Calculated properties

We ran rVV10 on a neutral Co vacancy in NbCoAl5 (space group P4/mmm) (28-atom cell) and found that its density of states within about 0.4 eV of the Fermi level is 0.531 states/eV per atom.